Relaxed structures from a DFT study of interstitial H near the interface of Si3N4 on Si(111)

They can include metastable forms and reference structures, such as a clean host or a free molecule. Learned potentials proposed many of the starting structures, and made any amorphous part.

A periodic cell (H26N83Si172, net moment 1 μB), relaxed in HSE06:
281
Lattice="11.5491 0 0 0 13.3358 0 -0.9832 0.6514 26.3475" pbc="T T T"
Si 7.325 6.377 0.23
Si 11.105 6.7 0.429
Si 1.616 3.428 0.478
Si 3.6 6.946 0.557
Si 11.254 0.382 0.747
Si 5.267 3.607 0.689
Si 1.78 10.201 0.655
Si 3.49 0.223 0.789
Si 5.682 10.27 0.763
Si 9.339 3.438 0.971
Si 9.374 10.328 0.996
Si 7.503 0.217 1.155
Si 1.62 5.729 1.168
Si 11.32 9.011 1.268
Si 5.419 5.772 1.514
Si 9.24 5.763 1.521
Si 3.692 9.125 1.46
Si 1.579 12.423 1.504
Si 3.471 2.418 1.574
Si 7.263 2.512 1.591
Si 5.462 12.466 1.565
Si 11.33 2.494 1.716
Si 7.492 9.24 1.777
Si 9.475 12.517 1.825
Si 1.66 5.74 3.657
Si 11.326 9.057 3.729
Si 3.637 9.1 3.824
Si 3.556 2.446 3.919
Si 7.389 2.466 3.934
Si 5.516 5.797 3.878
Si 9.318 5.778 3.879
Si 1.633 12.443 3.875
Si 5.482 12.464 3.911
Si 11.308 2.445 4.026
Si 7.454 9.127 4.064
Si 9.44 12.454 4.109
Si 1.692 7.948 4.545
Si 3.562 4.68 4.632
Si 11.292 4.698 4.633
Si 3.571 11.317 4.626
Si 1.669 1.31 4.749
Si 5.483 1.344 4.717
Si 7.413 4.671 4.709
Si 5.506 7.997 4.72
Si 9.415 7.991 4.667
Si 11.338 11.254 4.701
Si 7.423 11.386 4.729
Si 9.336 1.367 4.76
Si 1.695 7.945 6.942
Si 3.583 4.643 7.022
Si 11.286 4.657 7.009
Si 9.393 7.97 7.022
Si -0.231 11.307 7.04
Si 3.592 11.313 6.969
Si 1.677 1.312 7.094
Si 5.513 1.334 7.07
Si 9.34 1.332 7.109
Si 7.442 4.656 7.056
Si 5.503 7.986 7.064
Si 7.414 11.365 7.07
Si 1.692 10.177 7.73
Si 9.355 10.213 7.733
Si 1.646 3.552 7.846
Si 3.594 6.841 7.829
Si -0.225 6.86 7.787
Si 7.436 6.875 7.805
Si 5.495 10.225 7.823
Si 3.609 13.509 7.805
Si -0.263 0.215 7.85
Si 7.407 0.228 7.922
Si 9.36 3.545 7.873
Si 5.526 3.556 7.866
Si -0.223 6.836 10.13
Si 1.693 10.199 10.052
Si 9.356 10.201 10.052
Si 3.631 13.487 10.137
Si 1.643 3.542 10.228
Si 3.624 6.803 10.193
Si 7.418 6.849 10.152
Si 5.494 10.21 10.181
Si -0.254 13.574 10.221
Si 5.569 3.536 10.255
Si 9.348 3.505 10.251
Si 7.402 13.524 10.299
Si -0.248 9.097 10.727
Si 3.61 2.382 10.835
Si 7.447 9.085 10.848
Si 9.359 5.761 10.883
Si 3.558 9.043 10.851
Si 1.694 12.414 10.882
Si 9.375 12.39 10.894
Si 1.686 5.768 11.034
Si -0.279 2.462 11.129
Si 5.551 5.743 11.122
Si 5.471 12.385 11.124
Si 7.447 2.382 11.185
Si -0.272 9.085 13.013
Si 3.61 2.361 13.134
Si 9.358 5.811 13.201
Si 3.477 9.049 13.161
Si 7.402 9.089 13.164
Si 9.389 12.35 13.214
Si 1.675 12.455 13.217
Si 1.78 5.805 13.418
Si 7.476 2.314 13.65
Si -0.294 2.577 13.566
Si 5.603 5.739 13.566
Si 5.4 12.326 13.555
Si 9.369 8.051 13.883
Si -0.193 11.256 13.897
Si 1.672 1.368 14.03
Si 5.439 8.095 14.006
Si 7.451 11.257 14.018
Si 3.651 4.481 14.099
Si 1.53 8.062 14.082
Si -0.253 5.035 14.213
Si 3.39 11.123 14.182
Si 9.542 1.065 14.307
Si 5.324 1.219 14.339
Si 7.645 4.651 14.348
H 7.633 11.06 15.487
N 9.684 8.219 15.599
N 5.392 8.701 15.626
N 0.157 11.22 15.632
N 1.967 1.435 15.736
N 3.548 3.861 15.695
H 7.121 2.09 15.797
N -0.543 5.862 15.827
N 1.039 8.426 15.799
N 3.005 10.449 15.82
N 9.848 13.568 15.861
N 8.114 4.773 16.038
H 9.381 9.11 15.976
N 4.795 1.224 16.069
H 6.151 8.369 16.214
Si 3.354 2.224 16.307
Si -0.42 7.607 16.314
Si 1.333 10.1 16.324
H 1.542 0.767 16.38
Si 4.304 9.563 16.633
H -0.265 3.172 16.672
Si 9.732 4.987 16.654
Si -0.58 12.385 16.67
N 7.191 2.196 16.807
N 10.312 3.372 16.864
Si 8.762 13.341 17.197
Si 7.136 3.892 17.255
Si 4.053 4.36 17.284
N 7.044 12.982 17.278
Si 5.955 1.124 17.379
N 5.66 4.555 17.505
H 3.242 7.611 17.511
H 8.203 7.865 17.534
H 3.526 12.396 17.588
H 2.034 5.42 17.657
N 5.224 10.549 17.692
N 9.669 11.883 17.659
N 0.653 13.037 17.743
N 3.667 8.489 17.793
N 3.268 2.846 17.889
N 2.971 5.508 18.031
N 10.854 8.139 18.044
N 1 10.386 18.024
Si 6.62 11.478 18.051
H 0.315 0.533 18.22
N 9.584 5.793 18.167
Si 9.678 2.675 18.284
N 9.399 1.006 18.435
Si 9.29 7.42 18.398
N 7.858 10.332 18.53
N 3.228 12.133 18.52
N 8.209 3.575 18.628
Si 1.562 11.917 18.718
N 5.144 1.399 19.018
H 10.03 5.343 18.957
Si 0.1 9.32 19.037
Si 9.25 11.188 19.133
H 0.171 3.475 19.161
Si 4.46 11.131 19.19
Si 4.451 8.359 19.298
Si 3.773 2.519 19.446
N -0.557 2.827 19.43
N 6.141 8.081 19.359
H 7.345 1.056 19.549
N 5.897 12.034 19.498
Si 3.103 5.551 19.739
Si 7.353 9.222 19.675
Si 8.704 0.632 19.942
H 1.644 1.734 19.93
N 8.486 7.754 19.991
N 10.357 10.134 20
N 3.726 7.101 20.146
N 4.083 4.124 20.248
Si 7.826 4.136 20.16
Si 5.595 13.553 20.178
N 6.641 5.373 20.28
N 4.138 9.784 20.273
N 8.597 12.294 20.31
N 1.195 8.975 20.351
N 2.46 1.939 20.499
N 1.553 6.078 20.526
Si 6.843 6.979 20.455
N 1.52 11.938 20.452
Si 2.22 7.663 20.823
H 9.084 7.862 20.816
N 9.332 4.476 20.898
Si 10.407 3.104 20.999
N 9.198 1.771 21.156
N 6.805 3.191 21.204
Si 5.53 4.357 21.185
N 7.2 9.897 21.213
N 4.385 12.933 21.276
Si 1.374 10.457 21.376
N 6.591 0.613 21.575
Si 2.781 12.484 21.626
Si 7.739 11.51 21.708
N 0.364 3.884 21.778
Si 10.224 10.079 21.773
Si 0.697 5.544 21.893
Si 7.636 1.922 21.967
Si 3.778 9.619 22.038
N 6.533 7.31 22.126
Si 2.101 1.925 22.213
N 2.753 10.907 22.341
N 2.729 8.237 22.373
Si 9.483 4.998 22.48
N -0.806 6.18 22.503
Si 6.603 8.931 22.541
N 0.155 10.413 22.519
N 9.125 11.134 22.59
Si 5.506 13.105 22.582
N 9.624 8.668 22.732
N 5.204 4.917 22.822
N 2.445 13.644 22.785
N 6.537 11.847 23.012
H 2.63 5.478 23.109
N 5.084 9.513 23.077
N 0.632 1.903 23.198
N 3.356 2.659 23.249
N 8.102 5.463 23.245
N 1.705 5.865 23.279
Si 6.486 6.014 23.316
N 9.98 3.575 23.377
Si 0.128 3.506 23.481
Si 10.488 7.448 23.629
N 7.835 1.877 23.666
Si 1.972 7.528 23.77
Si 8.911 9.882 23.769
Si 3.321 1.052 24.038
Si 4.414 3.821 23.988
N 4.987 13.882 24.022
N 0.421 8.186 24.132
N 7.302 9.486 24.063
Si 5.964 10.607 24.084
Si 0.181 9.923 24.179
Si 6.38 1.511 24.561
Si 9.158 2.64 24.574
Si 0.616 1.711 24.907
N 5.621 2.967 24.873
Si 8.375 5.629 24.933
N 10.158 10.136 24.905
H 3.889 8.003 24.963
H 1.996 11.203 24.95
N 6.712 6.222 25.058
N 9.662 6.851 25.096
N 0.65 3.492 25.158
H 6.293 3.654 25.209
N 2.956 7.659 25.168
H 3.364 5.541 25.29
N 1.115 10.822 25.267
H 10.11 11.069 25.295
H 5.05 12.223 25.251
N 2.185 0.994 25.396
N 10.383 1.466 25.355
N 3.886 4.678 25.367
N 5.13 11.219 25.424
N 8.588 4.002 25.575
H 7.669 13.305 25.634
N 7.082 0.757 25.874
H 8.089 11.243 25.899
H 6.163 8.463 26.212

A periodic cell (H26N83Si172, charge -1), relaxed in HSE06:
281
Lattice="11.5491 0 0 0 13.3358 0 -0.9832 0.6514 26.3475" pbc="T T T"
Si 7.259 6.668 0.228
Si 1.62 3.41 0.497
Si 11.103 6.681 0.463
Si 3.592 6.919 0.586
Si 11.245 0.335 0.741
Si 5.297 3.642 0.711
Si 1.784 10.181 0.669
Si 3.507 0.209 0.79
Si 5.731 10.211 0.764
Si 9.362 3.426 0.978
Si 9.305 10.248 0.993
Si 7.501 0.202 1.162
Si 1.614 5.713 1.186
Si 11.307 9.003 1.27
Si 9.199 5.735 1.486
Si 5.459 5.811 1.53
Si 3.7 9.11 1.455
Si 1.587 12.407 1.496
Si 3.501 2.415 1.569
Si 7.279 2.502 1.591
Si 7.485 8.877 1.558
Si 5.475 12.418 1.558
Si 11.333 2.441 1.711
Si 9.454 12.448 1.808
Si 1.658 5.719 3.665
Si 11.324 9.037 3.727
Si 9.32 5.761 3.843
Si 3.643 9.077 3.818
Si 3.56 2.428 3.915
Si 7.393 2.456 3.933
Si 5.51 5.783 3.885
Si 7.461 9.075 3.897
Si 1.635 12.424 3.868
Si 5.49 12.443 3.9
Si 11.309 2.423 4.021
Si 9.435 12.431 4.092
Si 1.695 7.933 4.54
Si 3.563 4.66 4.635
Si 11.284 4.679 4.625
Si 9.399 7.972 4.637
Si 3.576 11.297 4.616
Si 1.672 1.292 4.743
Si 5.489 1.325 4.708
Si 9.336 1.344 4.749
Si 7.419 4.664 4.702
Si 5.532 7.989 4.698
Si 11.336 11.236 4.691
Si 7.427 11.318 4.664
Si 1.698 7.93 6.935
Si 3.585 4.625 7.021
Si 7.447 4.641 7.048
Si 11.286 4.638 7
Si 5.513 7.976 7.045
Si 9.39 7.954 6.996
Si -0.228 11.292 7.03
Si 3.596 11.297 6.96
Si 7.418 11.325 7.018
Si 1.681 1.296 7.088
Si 5.517 1.316 7.06
Si 9.342 1.313 7.099
Si 1.695 10.163 7.724
Si 9.357 10.194 7.719
Si -0.26 0.2 7.844
Si 1.647 3.537 7.844
Si -0.228 6.845 7.773
Si 3.603 6.829 7.816
Si 7.44 6.861 7.798
Si 5.501 10.209 7.812
Si 3.614 13.494 7.8
Si 5.532 3.539 7.861
Si 9.361 3.526 7.869
Si 7.41 13.528 7.893
Si 1.696 10.19 10.046
Si 9.358 10.19 10.04
Si -0.223 6.826 10.118
Si 7.422 6.84 10.146
Si 3.635 13.478 10.134
Si 1.645 3.532 10.226
Si 5.573 3.524 10.249
Si 9.351 3.492 10.247
Si 3.629 6.794 10.183
Si 5.499 10.201 10.172
Si -0.25 13.564 10.216
Si 7.405 13.505 10.278
Si -0.246 9.086 10.723
Si 3.613 2.373 10.836
Si 3.562 9.034 10.846
Si 7.451 9.075 10.844
Si 9.362 5.75 10.882
Si 1.698 12.405 10.881
Si 9.378 12.378 10.889
Si 1.688 5.761 11.026
Si -0.276 2.453 11.129
Si 5.556 5.734 11.118
Si 5.475 12.375 11.119
Si 7.451 2.365 11.176
Si -0.269 9.083 13.009
Si 3.614 2.359 13.136
Si 9.363 5.808 13.201
Si 3.482 9.046 13.158
Si 7.406 9.085 13.161
Si 9.392 12.347 13.21
Si 1.679 12.454 13.218
Si 1.781 5.803 13.414
Si 7.48 2.308 13.647
Si -0.29 2.573 13.568
Si 5.608 5.735 13.564
Si 5.404 12.324 13.553
Si 9.373 8.048 13.884
Si -0.19 11.254 13.897
Si 1.677 1.367 14.037
Si 5.443 8.093 14.006
Si 7.455 11.254 14.016
Si 3.654 4.482 14.101
Si 1.533 8.062 14.083
Si -0.25 5.035 14.218
Si 3.393 11.12 14.181
Si 9.544 1.061 14.308
Si 5.328 1.218 14.344
Si 7.651 4.648 14.351
H 7.639 11.06 15.485
N 9.687 8.219 15.6
N 5.395 8.702 15.626
N 0.158 11.22 15.633
N 1.974 1.441 15.742
N 3.549 3.87 15.699
H 7.122 2.106 15.804
N -0.54 5.865 15.832
N 1.041 8.428 15.8
N 3.008 10.449 15.82
N 9.851 13.572 15.864
N 8.119 4.775 16.042
H 9.379 9.109 15.977
N 4.799 1.23 16.073
H 6.154 8.37 16.214
Si 3.361 2.233 16.314
Si -0.417 7.611 16.319
Si 1.336 10.102 16.327
H 1.545 0.777 16.389
Si 4.309 9.566 16.635
H -0.262 3.178 16.695
Si 9.736 4.992 16.663
Si -0.578 12.387 16.672
N 7.19 2.209 16.814
N 10.314 3.379 16.884
Si 8.769 13.351 17.205
Si 7.137 3.905 17.265
Si 4.055 4.372 17.289
N 7.05 12.992 17.278
Si 5.959 1.133 17.386
N 5.662 4.573 17.503
H 3.251 7.613 17.517
H 8.211 7.878 17.541
H 3.527 12.404 17.584
H 2.034 5.425 17.669
N 5.228 10.558 17.689
N 9.673 11.893 17.668
N 0.657 13.043 17.742
N 3.675 8.493 17.796
N 3.277 2.858 17.895
N 2.971 5.517 18.04
N 10.858 8.148 18.047
N 1.004 10.392 18.026
Si 6.624 11.487 18.05
H 0.31 0.533 18.224
N 9.585 5.803 18.173
Si 9.677 2.689 18.307
N 9.402 1.017 18.443
Si 9.294 7.429 18.407
N 7.862 10.342 18.532
N 3.231 12.14 18.516
N 8.204 3.589 18.642
Si 1.566 11.923 18.72
N 5.146 1.411 19.022
H 9.995 5.341 18.976
Si 0.103 9.328 19.044
Si 9.253 11.198 19.142
H 0.161 3.493 19.195
Si 4.463 11.141 19.19
Si 4.455 8.369 19.305
N 6.145 8.093 19.369
H 7.342 1.061 19.544
Si 3.78 2.537 19.457
N -0.569 2.845 19.459
N 5.898 12.047 19.492
Si 7.358 9.234 19.682
Si 3.103 5.563 19.751
H 1.654 1.739 19.935
Si 8.699 0.644 19.95
N 8.492 7.765 19.997
N 10.36 10.143 20.005
Si 7.819 4.15 20.177
N 3.727 7.113 20.152
Si 5.596 13.563 20.181
N 4.089 4.142 20.262
N 6.637 5.389 20.287
N 4.138 9.797 20.27
N 8.6 12.306 20.316
N 1.199 8.985 20.356
N 2.466 1.961 20.503
N 1.552 6.091 20.534
Si 6.846 6.992 20.471
N 1.523 11.949 20.452
Si 2.222 7.674 20.837
H 9.088 7.874 20.824
N 9.321 4.496 20.917
Si 10.396 3.12 21.035
N 9.185 1.785 21.162
N 6.797 3.208 21.221
Si 5.531 4.385 21.215
N 7.213 9.913 21.215
N 4.389 12.936 21.275
Si 1.376 10.468 21.38
N 6.59 0.626 21.573
Si 2.785 12.496 21.63
Si 7.748 11.523 21.72
N 0.369 3.895 21.787
Si 10.228 10.085 21.784
Si 0.691 5.556 21.902
Si 7.629 1.935 21.979
Si 3.781 9.63 22.043
N 6.546 7.33 22.135
Si 2.103 1.948 22.22
N 2.755 10.919 22.341
N 2.735 8.247 22.383
Si 9.466 5.016 22.506
N -0.813 6.189 22.514
Si 6.614 8.95 22.546
N 0.16 10.425 22.523
N 9.135 11.148 22.596
Si 5.51 13.114 22.585
N 9.628 8.68 22.742
N 5.209 4.952 22.848
N 2.451 13.664 22.78
N 6.546 11.864 23.017
H 2.622 5.473 23.123
N 5.097 9.541 23.059
N 0.634 1.913 23.201
N 3.359 2.679 23.256
N 8.094 5.476 23.284
N 1.7 5.873 23.282
N 9.979 3.569 23.363
Si 6.49 6.064 23.367
Si 0.13 3.516 23.491
Si 10.492 7.457 23.648
N 7.835 1.881 23.672
Si 1.976 7.532 23.786
Si 8.919 9.897 23.782
Si 3.322 1.068 24.041
Si 4.42 3.842 24.006
N 4.987 13.897 24.017
N 0.428 8.198 24.126
N 7.309 9.506 24.067
Si 5.964 10.619 24.091
Si 0.191 9.931 24.185
Si 6.38 1.518 24.57
Si 9.157 2.65 24.581
Si 0.613 1.713 24.912
N 5.628 2.977 24.877
N 10.17 10.142 24.909
Si 8.365 5.669 24.982
H 3.904 7.898 25.035
H 2.027 11.168 24.981
N 6.742 6.338 25.103
N 9.687 6.859 25.113
N 0.644 3.493 25.166
H 6.301 3.658 25.223
N 2.934 7.63 25.192
H 3.391 5.566 25.309
N 1.126 10.821 25.278
H 10.117 11.057 25.336
H 5.018 12.23 25.255
N 2.187 0.999 25.396
N 10.382 1.462 25.354
N 3.895 4.691 25.387
N 5.113 11.228 25.415
N 8.591 4.01 25.578
H 7.655 13.295 25.63
H 5.463 8.282 25.723
N 7.08 0.753 25.876
H 8.117 11.231 25.889
